| compound | symmetry | case | method | remark | result |
|---|---|---|---|---|---|
| ZnTe (F-43m) with Cu on 3.12% of the Zn sites (5.6×10²⁰ cm⁻³) | - | periodic array of neutral dopants, at the undoped r2SCAN+rVV10 lattice, no spin-orbit coupling | r2SCAN | the same calculation in HSE06 missed its lab check | calculated Eg(doped) − Eg(undoped), taken between host-like band edges -0.102 eV |
| Co | P63/mmc | P trapped at a vacancy, ferromagnetic, P next to 12 Co | r2SCAN on rescaled RPBE geometries | not checked against measurements; this functional tends to overestimate metals' moments | Eb of interstitial P to the vacancy (no ZPE, Eb > 0 for attraction) 4.55 eV; energy released on trapping interstitial phosphorus at the vacancy (positive if exothermic, with RPBE zero-point correction) 4.59 eV |
| Ir(MeCp)(cod) adsorbed on Ir(211) precovered with 5.5 H per nm² | - | 1.82 nm² cell, cod: 1,5-cyclooctadiene | rev-vdW-DF2 | an adsorbate's ring lies on the surface, and has nearly left its metal | q_Bader(ads) 0.19 e; adsorption-induced work function change -1.17 eV; ω_max of the adsorbate (harmonic) 3081 cm-1 |
| 3C-SiC | F-43m | Zn on Si's site, 3C polytype, charge -1, spin 1/2, about C3v symmetry, nucleus: Zn with 4 C at 2.01 to 2.19 Å, part of the defect, 2.19 Å from the atom with the most spin | HSE06 | the isotropic part lacks core polarization | ⁶⁷Zn isotropic hyperfine interaction A_iso -36.8 MHz; ⁶⁷Zn dipolar hyperfine coupling T (A∥ = a_iso + 2T) 11.4 MHz |
| *TiCl₄ + *SiI₃ → *TiCl₃ + *SiClI₃ on the mixed Si/Ti-terminated Ti₅Si₃(0001) surface | - | - | harmonic transition-state theory on optB88-vdW//rev-vdW-DF2 | the same calculation in rev-vdW-DF2 missed its lab check on barriers; the program warned about an electronic state; an adsorbed state has a lower form, perhaps behind a barrier; a pose with a barely broken bond is lower; close to its periodic image, so may depend on the cell's size; a much lower path may exist; the path's real top is probably higher; only an estimate, as no saddle converged | log10(k_rev/s⁻¹) at 300 °C, per site at unit coverages 2.3 |
| encounter complex in the gas-phase protolytic reaction of WBr₅ with H₂O₂ yielding W(OOH)Br₄ and HBr | - | doublet spin state | ωB97X-D3(BJ) | - | ΔS(298 K, 1 bar) relative to separated reactants -164.9 J/(mol K); sum of Hirshfeld charges on the atoms of the first reactant -0.13 e; integrated spin density on the atoms of reactant 1 1.00 |
| gas-phase ligand exchange RhCl3 + Si(CH3)3(N(CH3)2) → Rh(N(CH3)2)Cl2 + SiCl(CH3)3 | - | - | transition-state theory with Eckart tunneling on ωB97M-V//ωB97X-D3(BJ) | not checked against measurements; in ωB97M-V at 300 °C it's limited by collisions, so only an upper bound; a ground state's spin is unsure; needs a change of spin, so may be far slower; overstated, as the saddle lies below the reactants | base-10 logarithm of the bimolecular rate constant in cm³ molecule⁻¹ s⁻¹ for the singlet path at 100 °C in the high-pressure limit -9.6; base-10 logarithm of the bimolecular rate constant in cm³ molecule⁻¹ s⁻¹ for the singlet path at 200 °C in the high-pressure limit -9.5; base-10 logarithm of the bimolecular rate constant in cm³ molecule⁻¹ s⁻¹ for the singlet path at 300 °C in the high-pressure limit -9.6; base-10 logarithm of the bimolecular rate constant in cm³ molecule⁻¹ s⁻¹ for the singlet path at 400 °C in the high-pressure limit -10.1 |
| amorphous Na2Si2O5 | - | one N2 molecule, at one cell's bottleneck, in a ring of 4 Na, 3 Si and 7 O atoms, centred 1.28 Å from the nearest atom of the undisturbed glass, closest contact N to Na 2.48 Å | r2SCAN+rVV10 | a learned potential made the glass; bonds of the glass change; a lower path may be missing | jump length across the barrier 2.7 Å; max. net displacement of a matrix atom in the diffusion jump 1.9 Å; barrier height of that single hop above the higher of its two minima, at coarser numerical settings 0.28 eV; ΔE‡ for that one hop from the deeper to the shallower site (coarser settings) 0.43 eV |
| bilayer of HfSSe (S-Hf-Se from the bottom) on HfSSe (Se-Hf-S from the bottom) sliding from AcB CaB to AcB AbC stacking | - | stacking notation starts at the bottom, capitals mark anions | optB86b-vdW | not checked against measurements | lattice constant (fixed at the monolayer value) 3.669 Å; change in the electrostatic potential step (top vacuum minus bottom vacuum) 48.7 mV; half the magnitude of the change in 2D out-of-plane polarization on switching 0.215 pC/m; 2D elastic coefficient C11 for an individual layer 78.3 N/m; 2D elastic coefficient C12 for an individual layer 15.2 N/m |
| N loss from adsorbed MoN(PF₃) to give Mo(PF₃)* and N* on β-Mo₂N(001) with Mo/N termination | - | - | RPBE//rev-vdW-DF2 | this method puts whole depositions too far uphill; a ligand is bound by another atom than usual | reaction energy at infinite separation of the adsorbed species 0.11 eV |
| wurtzite ZnO | P63mc | Al on Zn's site, charge +1, C3v symmetry | PBEsol at r2SCAN's lattice | - | average distance between the defect Al atom and 4 neighboring O atoms 1.803 Å |
| bare Ni(111) | - | ordered monolayer of the alkyne C20H38 (R-C≡CH → RCC* + ½ H2, R = octadecyl), 5.5 molecules per nm², 2 per cell | r2SCAN+rVV10 on rev-vdW-DF2 geometries | not checked against measurements; uncertain by about 0.2 μB | spin moment change Δms of the FM slab on coating -1.1 μB per molecule |